| compound | symmetry | functional | 450 nm reflectance [%] | 550 nm reflectance [%] | 633 nm reflectance [%] | 650 nm reflectance [%] |
|---|---|---|---|---|---|---|
| Sr2Pt4CuSn3 | P-4m2 | r2SCAN | 46 | 50 | 56 | 59 |
| Ta4NbMo5 | P4/mmm | r2SCAN | 51 | 51 | 55 | 56 |
| hexagonal Y3Mg3Cu2Au | P-62m, #189 | r2SCAN | 53 | 69 | 64 | 63 |
| cubic AgZn4In | F-43m, #216 | r2SCAN | 84 | 85 | 85 | 85 |
| trigonal NiRhBi2 | P-3m1, #164 | r2SCAN | 51 | 49 | 59 | 60 |
| orthorhombic Ag3Zn5 | Cmmm, #65 | r2SCAN | 67 | 65 | 65 | 66 |
| tetragonal SrMg2InGa | I4mm, #107 | r2SCAN | 41 | 63 | 68 | 67 |
| monoclinic TiSe | P21/m, #11 | r2SCAN+rVV10 | 29 | 44 | 49 | 48 |
| AuZnAl4 | P4/mmm | r2SCAN | 66 | 52 | 42 | 41 |
| hexagonal TiVAl | P63/mmc, #194 | r2SCAN | 54 | 59 | 56 | 55 |
| monoclinic ScZrTe3 | C2/m, #12 | r2SCAN+rVV10 | 38 | 39 | 39 | 39 |
| Ta2NiIr | I4/mmm | r2SCAN | 58 | 64 | 62 | 61 |
| orthorhombic Sc2Cu | Pnma, #62 | r2SCAN | 44 | 46 | 52 | 52 |
| tetragonal ZrPd15Bi4 | P4/mmm, #123 | r2SCAN | 60 | 63 | 64 | 64 |
| rhombohedral Ba2MgAg6Al | R-3m, #166 | r2SCAN | 51 | 68 | 74 | 73 |
| Mg3Sn4 | R-3m | r2SCAN | 54 | 84 | 91 | 92 |
| Y3BiSb2 | Immm | r2SCAN+rVV10 | 39 | 40 | 40 | 40 |
| Sc3Ag2Sn4 | C2/m | r2SCAN | 51 | 56 | 55 | 55 |
| hexagonal YMgIn | P63/mmc, #194 | r2SCAN | 42 | 44 | 48 | 49 |
| tetragonal AgZnIn4 | P4/mmm, #123 | r2SCAN | 82 | 85 | 86 | 86 |
| RhPtIn2 | P4/mmm | r2SCAN | 48 | 43 | 42 | 42 |
| CoCu7 | Fm-3m | r2SCAN | 62 | 71 | 75 | 76 |
| tetragonal CuFeO | P4/nmm, #129 | r2SCAN | 49 | 40 | 48 | 52 |
| orthorhombic YCo2Al | Pmma, #51 | r2SCAN | 56 | 52 | 56 | 56 |
| orthorhombic Nb2VW3Mo6 | Immm, #71 | r2SCAN | 59 | 58 | 61 | 61 |
| ZrNiZn5 | P4/mmm | r2SCAN | 44 | 49 | 47 | 48 |
| tetragonal SrMgZnSn2 | P4/nmm, #129 | r2SCAN | 55 | 53 | 45 | 45 |
| monoclinic Ba2Zn6GaAl | C2/m, #12 | r2SCAN | 59 | 60 | 59 | 59 |
| monoclinic Sr3Cu2Sb4 | C2/m, #12 | r2SCAN+rVV10 | 45 | 44 | 48 | 47 |
| V2Co9Ni | P4/mmm | r2SCAN | 65 | 63 | 67 | 68 |
| Pt7AlSn2 | I4/mmm | r2SCAN | 58 | 58 | 60 | 60 |
| monoclinic PtCuZn4 | C2/m, #12 | r2SCAN | 56 | 62 | 68 | 71 |